Simulation summary

CK₂Se₃ [C2/c] by HSE => calculated electronic band gap 1.90 eV
KLi₂PS₄ [I4̄2m] by DD-r2SCANH => calculated electronic band gap 4.45 eV